Computed values

formula  space group  method  result
monoclinic Ag2Rb3CsAs2  No. 6  r2SCAN+rVV10  principal component of the electric field gradient at the cesium site -7.24 ×10²¹ V/m²; EFG asymmetry parameter η at the Cs site 0.16; magnitude of e²qQ/h at the Cs site 0.601 MHz; frequency of the uppermost Cs NQR line 0.128 MHz; principal component of the electric field gradient at the silver site -20.9 ×10²¹ V/m²; EFG asymmetry parameter η at the Ag site 0.12
tetragonal NiCoYP2  No. 119  DFT (r2SCAN)  principal component of the electric field gradient at the yttrium site -1.38 ×10²¹ V/m²; EFG asymmetry parameter η at the Y site 0.00; principal component of the electric field gradient at the cobalt site -6.19 ×10²¹ V/m²; EFG asymmetry parameter η at the Co site 0.00; magnitude of e²qQ/h at the Co site 62.8 MHz; frequency of the uppermost Co NQR line 13.5 MHz
Sr2Sb2O2Se3  C2/m  DFT (r2SCAN)  principal component of the electric field gradient at the strontium site 3.67 ×10²¹ V/m²; EFG asymmetry parameter η at the Sr site 0.94; magnitude of e²qQ/h at the Sr site 27.1 MHz; frequency of the uppermost Sr NQR line 4.17 MHz; principal component of the electric field gradient at the antimony site -22.3 ×10²¹ V/m²; EFG asymmetry parameter η at the Sb site 0.07
monoclinic Al3Ag3Sr  No. 11  DFT (r2SCAN)  principal component of the electric field gradient at the strontium site -2.22 ×10²¹ V/m²; EFG asymmetry parameter η at the Sr site 0.23; magnitude of e²qQ/h at the Sr site 16.4 MHz; frequency of the uppermost Sr NQR line 2.71 MHz
trigonal TlCrSe2O8  No. 147  DFT (r2SCAN)  principal component of the electric field gradient at the selenium site -6.67 ×10²¹ V/m²; EFG asymmetry parameter η at the Se site 0.00
monoclinic PaLa2K2Se6  No. 12  r2SCAN+rVV10  principal component of the electric field gradient at the potassium site -0.94 ×10²¹ V/m²; EFG asymmetry parameter η at the K site 0.13; magnitude of e²qQ/h at the K site 1.37 MHz; frequency of the uppermost K NQR line 0.686 MHz; principal component of the electric field gradient at the lanthanum site 5.56 ×10²¹ V/m²; EFG asymmetry parameter η at the La site 0.08
Cs2Te2  Pbam  r2SCAN+rVV10  principal component of the electric field gradient at the cesium site 5.36 ×10²¹ V/m²; EFG asymmetry parameter η at the Cs site 0.62; magnitude of e²qQ/h at the Cs site 0.445 MHz; frequency of the uppermost Cs NQR line 0.091 MHz; principal component of the electric field gradient at the tellurium site 83.9 ×10²¹ V/m²; EFG asymmetry parameter η at the Te site 0.05
rhombohedral AgPtPd2Ba6  No. 146  DFT (r2SCAN)  principal component of the electric field gradient at the silver site -2.31 ×10²¹ V/m²; EFG asymmetry parameter η at the Ag site 0.00
Zr3Rh2IrGa3  P-62m  DFT (r2SCAN)  principal component of the electric field gradient at the zirconium site -1.44 ×10²¹ V/m²; EFG asymmetry parameter η at the Zr site 0.43; magnitude of e²qQ/h at the Zr site 6.11 MHz; frequency of the uppermost Zr NQR line 1.77 MHz; principal component of the electric field gradient at the rhodium site 16.2 ×10²¹ V/m²; EFG asymmetry parameter η at the Rh site 0.00
tetragonal CoLa4  No. 141  DFT (r2SCAN)  principal component of the electric field gradient at the lanthanum site 10.4 ×10²¹ V/m²; EFG asymmetry parameter η at the La site 0.29; magnitude of e²qQ/h at the La site 51.9 MHz; frequency of the uppermost La NQR line 11.0 MHz; principal component of the electric field gradient at the cobalt site -11.6 ×10²¹ V/m²; EFG asymmetry parameter η at the Co site 0.00
Fr2CaBr2Cl2  I4/mmm  r2SCAN+rVV10  principal component of the electric field gradient at the francium site -0.146 ×10²¹ V/m²; EFG asymmetry parameter η at the Fr site 0.00; principal component of the electric field gradient at the calcium site 0.24 ×10²¹ V/m²; EFG asymmetry parameter η at the Ca site 0.00; magnitude of e²qQ/h at the Ca site 0.237 MHz; frequency of the uppermost Ca NQR line 0.051 MHz
tetragonal RuMnTiGe  No. 119  DFT (r2SCAN)  principal component of the electric field gradient at the germanium site 3.91 ×10²¹ V/m²; EFG asymmetry parameter η at the Ge site 0.00; magnitude of e²qQ/h at the Ge site 18.5 MHz; frequency of the uppermost Ge NQR line 3.09 MHz
orthorhombic VMg14SrO16  No. 47  r2SCAN+U  principal component of the electric field gradient at the strontium site -13.1 ×10²¹ V/m²; EFG asymmetry parameter η at the Sr site 0.20; magnitude of e²qQ/h at the Sr site 96.8 MHz; frequency of the uppermost Sr NQR line 16.1 MHz; principal component of the electric field gradient at the vanadium site -7.28 ×10²¹ V/m²; EFG asymmetry parameter η at the V site 0.08
triclinic Ca3SiO4Br2  No. 2  DFT (r2SCAN)  principal component of the electric field gradient at the silicon site 1.77 ×10²¹ V/m²; EFG asymmetry parameter η at the Si site 0.20
SrCuInTe3  P21/m  r2SCAN+rVV10  principal component of the electric field gradient at the strontium site 1.40 ×10²¹ V/m²; EFG asymmetry parameter η at the Sr site 0.08; magnitude of e²qQ/h at the Sr site 10.3 MHz; frequency of the uppermost Sr NQR line 1.71 MHz; principal component of the electric field gradient at the copper site -1.53 ×10²¹ V/m²; EFG asymmetry parameter η at the Cu site 0.82
Mg5Ru  C2/m  DFT (r2SCAN)  principal component of the electric field gradient at the ruthenium site -4.47 ×10²¹ V/m²; EFG asymmetry parameter η at the Ru site 0.92; magnitude of e²qQ/h at the Ru site 49.7 MHz; frequency of the uppermost Ru NQR line 13.3 MHz
orthorhombic Eu2RbF7  No. 65  DFT (r2SCAN)  principal component of the electric field gradient at the rubidium site -3.89 ×10²¹ V/m²; EFG asymmetry parameter η at the Rb site 0.88; magnitude of e²qQ/h at the Rb site 12.6 MHz; frequency of the uppermost Rb NQR line 7.04 MHz
tetragonal GaZrSc2N  No. 123  DFT (r2SCAN)  principal component of the electric field gradient at the scandium site -8.24 ×10²¹ V/m²; EFG asymmetry parameter η at the Sc site 0.32; magnitude of e²qQ/h at the Sc site 43.8 MHz; frequency of the uppermost Sc NQR line 9.29 MHz; principal component of the electric field gradient at the zirconium site -19.1 ×10²¹ V/m²; EFG asymmetry parameter η at the Zr site 0.00
orthorhombic La2PS  No. 59  r2SCAN+rVV10  principal component of the electric field gradient at the phosphorus site 0.57 ×10²¹ V/m²; EFG asymmetry parameter η at the P site 0.83; principal component of the electric field gradient at the sulfur site 0.32 ×10²¹ V/m²; EFG asymmetry parameter η at the S site 0.86; magnitude of e²qQ/h at the S site 0.539 MHz; frequency of the uppermost S NQR line 0.301 MHz
alpha-NbBiO4  -  DFT (r2SCAN)  principal component of the electric field gradient at the bismuth site -48.3 ×10²¹ V/m²; EFG asymmetry parameter η at the Bi site 0.35; magnitude of e²qQ/h at the Bi site 493 MHz; frequency of the uppermost Bi NQR line 81.4 MHz; principal component of the electric field gradient at the niobium site 2.85 ×10²¹ V/m²; EFG asymmetry parameter η at the Nb site 1
monoclinic TaMgF6  No. 12  DFT (r2SCAN)  principal component of the electric field gradient at the magnesium site 0.078 ×10²¹ V/m²; EFG asymmetry parameter η at the Mg site 0.60; magnitude of e²qQ/h at the Mg site 0.378 MHz; frequency of the uppermost Mg NQR line 0.107 MHz; principal component of the electric field gradient at the tantalum site -14.0 ×10²¹ V/m²; EFG asymmetry parameter η at the Ta site 0.12
WAlSi  Fdd2  DFT (r2SCAN)  principal component of the electric field gradient at the silicon site -2.43 ×10²¹ V/m²; EFG asymmetry parameter η at the Si site 0.46
monoclinic ZnBaAs2O7  No. 14  DFT (r2SCAN)  principal component of the electric field gradient at the barium site -7.21 ×10²¹ V/m²; EFG asymmetry parameter η at the Ba site 0.84; magnitude of e²qQ/h at the Ba site 41.1 MHz; frequency of the uppermost Ba NQR line 22.9 MHz; principal component of the electric field gradient at the zinc site 5.96 ×10²¹ V/m²; EFG asymmetry parameter η at the Zn site 0.43
monoclinic Zn6RuMg  No. 12  DFT (r2SCAN)  principal component of the electric field gradient at the magnesium site -2.76 ×10²¹ V/m²; EFG asymmetry parameter η at the Mg site 0.17; magnitude of e²qQ/h at the Mg site 13.3 MHz; frequency of the uppermost Mg NQR line 3.96 MHz; principal component of the electric field gradient at the ruthenium site -3.16 ×10²¹ V/m²; EFG asymmetry parameter η at the Ru site 0.26